Simulation summary

| compound | symmetry | system | method | remark | result | expt. |
|---|---|---|---|---|---|---|
| A15 trivanadium silicide | Pm-3n, No. 223 | - | DFT (PBEsol) | - | lattice parameter a 4.651 Å; crystal density 5.971 g/cm³; nearest-neighbor distance averaged over all atoms 2.394 Å | a = 4.728 Å (A15), density 5.7 g/cm³ (298 K) |
| SrMg3O4 | Pm-3m | - | DFT (PBEsol) | - | bulk modulus B0 128 GPa | - |
| CsCl-type TaW | - | 1/1 superlattice | SevenNet-0 (machine-learned potential) | - | V/N 17.1 Å^3/atom | - |
| Pt2La | Fd-3m | on the lattice of Mg2La | DFT (r2SCAN) | doubtful | DOS within ~0.2 eV of EF 0.480 states/eV per atom | - |